1. Ni2OSBr2 [Pmm2], at 1.5 GPa: rev-vdW-DF2 maximum first-shell bond length around bromine 2.409 Å, ΔV/V0 -4.111 %
2. SiBr4 [P21/c], at 0.5 GPa: r2SCAN+D3(BJ) maximum first-shell bond length around bromine 2.193 Å, ΔV/V0 -5.504 %
3. Br2Cl3F3 [Cm, monoclinic], -1.2% uniaxial strain along [010]: PBE+D3(BJ) maximum first-shell bond length around bromine 2.207 Å, mean strain normal to the load axis 0.060 %
4. PtBrCl [Cc, monoclinic], +1.5% biaxial strain in the (010) plane: rev-vdW-DF2 maximum first-shell bond length around bromine 2.441 Å, strain perpendicular to the (010) plane -1.097 %
5. Li5Cl4Br [Immm, orthorhombic]: PBEsol maximum first-shell bond length around bromine 2.663 Å
6. Cd3Br4Cl2 [P-1, triclinic], -2.4% biaxial strain in the (100) plane: r2SCAN+D3(BJ) maximum first-shell bond length around bromine 2.767 Å, strain perpendicular to the (100) plane 2.132 %
7. InBr [Cmcm, orthorhombic]: r2SCAN maximum first-shell bond length around bromine 3.285 Å
8. BeBrCl [Pbam, orthorhombic]: PBE+D3(BJ) maximum first-shell bond length around bromine 2.188 Å